First-principles data

Task: estimate the PBEsol result for AlGaInP3 (P3m1).
Answer: lowest zone-center optical phonon frequency (negative if imaginary) 59.16 cm^-1

Task: estimate the MACE-MPA-0 (machine-learned potential) result for RuNiCoGa (F-43m) (remark: without LO-TO splitting).
Answer: top zone-centre optical mode 200 cm^-1